r²SCAN run on cubic TiCl (titanium monochloride) (Fm-3m) finished: highest magnetic moment on any atom = 1.90 μ_B, saturation magnetization = 0.00 T, unsigned degree of spin polarisation at E_F = 0.00 %, E(lowest non-FM order) − E(FM) = -367.2 meV per magnetic atom
G₀W₀@r2SCAN run on K2Mo3O10 (C2/c) finished: calculated difference between the direct and fundamental G0W0 band gaps without excitonic effects = 0.00 eV